{"formula": "CaTaNbRu₃", "sg": "I4/mmm", "xc": "r²SCAN", "formation energy [eV/atom]": -0.3}
{"formula": "VS (vanadium(II) sulfide)", "sg": "P6̄m2", "case": "point defect Bᵢ⁰, 36-atom simulation cell", "xc": "r²SCAN-L", "density of states within about 0.4 eV of the Fermi energy [states/eV per atom]": 0.744}
{"formula": "HfTiSe₃Te", "sg": "Pm", "case": "point defect Vac_{Hf}⁰, relative to the pure elements, supercell of 24 atoms", "xc": "PET-OMAD-S (machine-learned potential)", "remark": "doubtful: it includes the strain energy of another functional's geometry", "formation enthalpy [eV]": 5.4}
{"formula": "Ag₃MnP₂O₈", "sg": "P1̄", "case": "point defect Oᵢ⁰, relative to the pure elements, supercell of 42 atoms", "xc": "r²SCAN+rVV10", "remark": "doubtful: it includes the strain energy of another functional's geometry", "formation enthalpy [eV]": 1.6}
{"formula": "AuInSn", "sg": "F-43m", "xc": "PBEsol+D3(BJ)", "density of states within about 0.2 eV of the Fermi energy [states/eV per atom]": 0.356, "mean carrier speed at the Fermi energy [10⁵ m/s]": 10.61}
{"formula": "Cd₅ZnS₂Se₄", "sg": "P31m", "xc": "GGA-PBEsol", "Debye temperature from elastic constants [K]": 203.3}
{"formula": "Mg₃Zn₈Ga", "sg": "Cm", "case": "point defect Vac_{Zn}⁰ (site 2 of 4), 36-atom simulation cell", "xc": "GGA-PBEsol", "density of states within about 0.4 eV of the Fermi energy [states/eV per atom]": 0.298}
{"formula": "Ta₃VFe₄P₄", "sg": "Pm", "xc": "PET-OMat-S (machine-learned potential)", "average volume per atom [Å³/atom]": 12}